LAK on r²SCAN+rVV10 geometries predicts that As-substituted 2H-MoSe2 (P63/mmc, 1.56% of Se replaced, N_As = 5.0×10²⁰ cm⁻³) (layered bulk, neutral dopants in a periodic supercell, undoped r2SCAN+rVV10 lattice parameters, without SOC) (remark: not checked against measurements) has an energy of the conduction valley at 0.25 of the way from K to H relative to the band edge (undoped host) of 0.172 eV, a change on doping in the energy of the conduction valley at 0.25 of the way from K to H relative to the band edge of -0.001 eV, a depth of the valence valley at K below the valence band edge (undoped host) of 0.315 eV and a change on doping in the depth of the valence valley at K below the valence band edge of -0.025 eV. transition-state theory on optB88-vdW//r²SCAN+rVV10 predicts that the reaction PCl3 → PCl2* + Cl* (opening one of the surface's Si-Ge bonds) on Si0.5Ge0.5(100)-(2×1), with one H on each dimer atom (1.22 nm² cell, gas at 10 Pa) (remark: r2SCAN+rVV10 missed its lab check on sticking probabilities; a lower path may exist; one random arrangement of the alloy; with estimated vibrations) has a base-10 logarithm of the per-site net rate in s⁻¹ at 150 °C, assuming no competing reactions of -11.6, a base-10 logarithm of the per-site net rate in s⁻¹ at 250 °C, assuming no competing reactions of -9.4, a base-10 logarithm of the per-site net rate in s⁻¹ at 350 °C, assuming no competing reactions of -7.9 and a base-10 logarithm of the per-site net rate in s⁻¹ at 450 °C, assuming no competing reactions of -6.9. transition-state theory on r²SCAN+rVV10 (no better than guessing on published processes) predicts that the initial uptake of MoCl5 after the inhibitor butanal (100 Pa; a layer with a one-molecule gap in each cell wherever it stays) on bare Mo(110) vs. the (0001) face of β-Si3N4 with 6.0 OH and 6.0 NH per nm² (precursor gas at 10 Pa) (remark: this method missed its lab check on sticking probabilities; first steps on ideal surfaces, not a film's selectivity; the limits are for a further step that takes 1 s or no time; the slab has a lower form; this approach missed its lab check on selectivity; uptake on Mo(110) is rough; uptake on hydroxylated Si3N4 may be too high) has a lower-bound log₁₀ uptake-rate ratio, Mo(110)/hydroxylated Si3N4, at 250 °C of 0.0, a lower-bound log₁₀ uptake-rate ratio, Mo(110)/hydroxylated Si3N4, at 550 °C of 3.2, an upper bound of log10 of the Mo(110)-to-hydroxylated-Si3N4 uptake-rate ratio at 250 °C of 4.8 and an upper bound of log10 of the Mo(110)-to-hydroxylated-Si3N4 uptake-rate ratio at 550 °C of 4.7. r²SCAN on r²SCAN+rVV10 geometries gives a surface W atom (bonded to 10 W, and to 2 Cl of the adsorbate; 0.1 Å above the adsorbate-free surface's top heavy atom) beside the adsorbed product of the step MoCl3* → MoCl2* + Cl* (earlier: MoCl5 dissociates at its bond to Cl, then the fragment gives Cl to the face) on adsorbate-free W(110) (surface coverage 0.88 nm⁻²) (remark: one Cl had left the Mo atom beforehand, which the equation doesn't show; the product may have lower forms) a ground-state QTAIM charge of W of 0.28 e and a Bader atomic charge q(W) in the core-hole final state, hole charge counted of -0.24 e.